DFT results

[rev-vdW-DF2] S(ads) on the Si-terminated (10-12) face of TaSi2, 1.0 S/nm², most stable site: height of the sulfur atom over the uppermost atoms of the pristine surface = 0.49 Å, shortest S–Si distance = 2.22 Å, shortest S–Ta distance = 2.50 Å, Bader effective charge of S = -1.04 e